Computed values

rev-vdW-DF2 predicts that the reaction MoH2(EtCp)2* → MoH(EtCp)2* + H* on Mo(110) (remark: it probably has a faster way to split) has a Mo-H distance in the transition state (breaking bond) of 2.29 Å, a magnitude of the transition state's imaginary frequency (rigid slab) of 508 cm-1, a net Bader charge on the adsorbate in the transition state of -1.59 e and a zero-point correction to the forward barrier of -0.07 eV.
ωB97M-V/SMD//B3LYP-D4 gives the aqueous cleavage of the Si-Si bond of SiF-Si at a corner of a ten-atom cage cut from silicon and capped with H, as on a (111) face (a cluster model of silicon) by F⁻ (3 further explicit waters, etchant at 1 mol/L, associative path) (remark: this method missed its lab check; rough, as its top isn't a saddle; B3LYP-D4 and ωB97M-V disagree, so the saddle may be misplaced) a Gibbs energy barrier at 25 °C (largest rise from the reactants or any minimum reached first) of 69.8 kJ/mol, a log10 of the Eyring rate per bond in s⁻¹ (25 °C, 1 mol/L of etchant) of 0.6 and a log10 of the second-order Eyring rate constant per bond in L mol⁻¹ s⁻¹ (25 °C, dilute limit) of 0.6.
DFT (r2SCAN) predicts that an O atom (bonded to 2 In and 1 Zn at 1.97 to 2.15 Å) in a-InGaZnO4 at a low density of 5.53 g/cm³ (defect-free quenched configuration #1) (remark: such values missed their lab check; a learned potential made the glass) has a quadrupole coupling C_Q of ¹⁷O of 5.77 MHz and a field-gradient asymmetry η of 0.32.
scalar-relativistic Hartree-Fock predicts that an isolated pair of neutral Ba and Ta atoms (lowest electronic state found, relative to the separate atoms) (remark: not checked against measurements) has an interaction energy (0.9 Å apart) of 504.6 eV, an interaction energy (1 Å apart) of 325.7 eV and an interaction energy (1.1 Å apart) of 213.9 eV.
rev-vdW-DF2 gives cyclo[CH2CH2CH2CH2CHCH]* on Si-terminated tetragonal WSi2(112) a shortest bond from adsorbate C to surface Si of 1.91 Å and a longest C-C bond length within the adsorbate of 1.54 Å.
hybrid DFT (HSE06) predicts that F on O's site in HfO2 [Pca21] (charge 0, spin 1/2, on the O site with 3 Hf at a mean 2.10 Å, about C1 symmetry, nucleus: O with 3 Hf at 2.03 to 2.17 Å, 2.17 Å from the atom with the most spin) (remark: this charge is never the stable one; the electron may be partly the host's own) has a principal ¹⁷O hyperfine value (smallest in size) of -8.14 MHz, a principal ¹⁷O hyperfine value (middle in size) of -8.42 MHz, a principal ¹⁷O hyperfine value (largest in size) of -24.6 MHz and a core-polarization part of the isotropic ¹⁷O hyperfine coupling of 3.78 MHz.
rev-vdW-DF2//r2SCAN+rVV10 gives the reaction Cl(g) → Cl(surface) on initially clean Pd(110) after adsorption of 2.3 Cl atoms per nm² (periodic surface cell, 0.86 nm² in area) (remark: r2SCAN+rVV10 missed its lab check; its electronic state is in doubt; r2SCAN+rVV10's magnetism here may be an artefact) a mean reaction energy (from zero up to this coverage) of -3.36 eV.
DFT (r2SCAN) predicts that interstitial H diffusion in TiSi2 (titanium disilicide) [Cmcm] (H in 2-fold Si coordination at the rate-determining saddle point for three-dimensional diffusion) has a vibrational energy ħω of H in the fixed host (lower of two modes across the path) of 55 meV and a vibrational energy ħω of H in the fixed host (higher of two modes across the path) of 271 meV.